With TASK, we obtain for an As dangling bond (backed by two Ga) with S in place of the As near the interface of Al2O3 on As-terminated GaAs(001) (in the GaAs, 0.7 Å away from interface 1 with Al<sub>2</sub>O<sub>3</sub>, top (001) face, arsenic termination) (remark: one site in one model; one charge is only metastable; the carrier is trapped on other atoms nearby; the same calculation in HSE06 missed its lab check) an ε(+2/+1) − E<sub>VBM</sub>, GaAs of -0.77 eV and an ε(+1/0) − E<sub>VBM</sub>, GaAs of -0.33 eV.
Calculations on migration of Si along a Σ3 [1-10](112) symmetric tilt grain boundary in fcc-Rh with GGA-PBEsol (remark: the same calculation in r2SCAN missed its lab check) yield a migration energy of the substitutional silicon–rhodium vacancy complex along [1-10] of 1.02 eV, a migration energy of the substitutional silicon–rhodium vacancy complex along [11-1] of 0.98 eV, an E<sub>m</sub>^[1-10] (Si interstitial/interstitialcy) of 1.40 eV and an E<sub>m</sub>^[11-1] (Si interstitial/interstitialcy) of 2.40 eV.